Crystal, Case, Method, Remark, Arrhenius activation energy of the surface reaction starting from the adsorbed state at 400 °C [eV], "lg(k/s⁻¹) for the reaction starting from the adsorbed state, 400 °C", log10 of the back-reaction rate constant in s⁻¹ at 400 °C, log10 of the reaction probability at 400 °C
amorphous SiO2 with 4.1 OH per nm², "reaction O-H* + MoO2Cl2 → O-MoO2Cl* + HCl at a full inhibitor layer of dichlorodimethylsilane (bound by SiMe2Cl2 + H* → SiC2H6Cl* + HCl; 2.8 per nm²), less one molecule per cell,, 1.45 nm² cell, gas at 10 Pa", transition-state theory on HSE06-D3(BJ)//r²SCAN+rVV10, not checked against measurements; one patch of a glass that a learned potential made; the slab has a lower form; with estimated vibrations, 0.97, 6.0, 9.1, -5.6